Within r2SCAN, Ru substitutional for W at the C11b WSi2 (211) twin boundary (solute coverage of one atom per 0.85 nm²) (remark: not checked against measurements) is found to have a ΔW_sep per solute atom (Rice-Wang), solute at the most stable site of either fracture surface, negative for embrittlement of -1.18 eV, a solute-induced change in work of separation, with the solute at its most stable site on either fracture surface of -0.22 J m-2 and a segregation energy at the free surface for the solute in its preferred site on either fracture surface, zero at a substitutional site in bulk WSi2 (negative = segregates) of -1.92 eV. The band of the antisymmetric Al-N stretch of NH bonded to three Al (9 modes per cell) on AlN(10-10), with one OH on each top Al and one H on each top N (0.9 nm² cell) was studied in rev-vdW-DF2 (remark: not checked against measurements), where its infrared band strength per cell for out-of-plane polarisation equals 3.9 km/mol. Within LAK on r2SCAN geometries, CdTe:Li (F-43m, N_Li = 4.5×10²⁰ cm⁻³, 3.12% of Cd sites) (non-SOC calculation, ordered array of charge-neutral dopants, undoped r2SCAN+rVV10 cell parameters) (remark: not checked against measurements) is found to have a VBM position above E_F in the charged, jellium-compensated undoped cell with the same hole count of 0.125 eV. Pt on Zr's site in amorphous Zr41Si11N48 (mean over sites) was studied in PBEsol on r2SCAN geometries (remark: not checked against measurements; a learned potential made the glass; some hops differ from the host atom's; only 1 site gave a value; sites were chosen for an easy hop of the host's atom), where its impurity–vacancy binding energy with a neighboring V_Zr (positive values mean attraction) equals -0.92 eV and its difference in vacancy-mediated diffusion activation energy from Zr self-diffusion, taken as barrier difference less vacancy binding energy equals -0.70 eV.